Calculated properties

[r²SCAN+rVV10] (11-20)-oriented MgScS2 surface in #166, film 3.6 angstroms in thickness: DOS within ~0.2 eV of EF = 0.846 states/eV per atom
[vdW-DF3-opt1] Ti5Te4 in #87: DOS within ~0.2 eV of EF = 0.791 states/eV per atom
[PBEsol] (11-20)-oriented NiCo2Ge2 surface in #187, film 3.9 angstroms in thickness (remark: not the ground state): DOS within ~0.2 eV of EF = 1.016 states/eV per atom, highest spin magnetic moment among all atomic sites = 0.969 Bohr magnetons
[r2SCAN] SrZn2 in P63/mmc, (10-10) surface, 5.0 Å film (remark: doubtful): DOS within ~0.2 eV of EF = 0.460 states/eV per atom
[vdW-DF2] Sr2MgIn2 in #127: DOS within ~0.2 eV of EF = 0.874 states/eV per atom
[WC] Sr3PdSn3Bi2, (10-10) slab, slab thickness of about 14 Å, indexed in the ordered cell, Sr atoms nearest the surface replaced with Ba: DOS within ~0.2 eV of EF = 0.357 states/eV per atom
[rMS-RPBEl] Li2MgIn in Fm-3m: DOS within ~0.2 eV of EF = 0.301 states/eV per atom, Fermi velocity averaged over the Fermi surface = 10.11 10⁵ m/s
[r2SCAN] (11-20)-oriented V2CS surface in #166, film 9.1 angstroms in thickness: DOS within ~0.2 eV of EF = 0.738 states/eV per atom
[PBEsol] (10-10)-oriented Sc3Ir2In3 surface in #189, film 6.4 angstroms in thickness: DOS within ~0.2 eV of EF = 0.837 states/eV per atom
[PBEsol] (101)-oriented MgSc4Zr surface in #123, film 12.4 angstroms in thickness: DOS within ~0.2 eV of EF = 1.581 states/eV per atom
[r2SCAN] (100)-oriented Ni5Cu6 surface in #12, film 12.2 angstroms in thickness: DOS within ~0.2 eV of EF = 1.125 states/eV per atom
[r2SCAN] Au4Si in C2221, (110) surface, 14.0 Å film (remark: doubtful): DOS within ~0.2 eV of EF = 0.162 states/eV per atom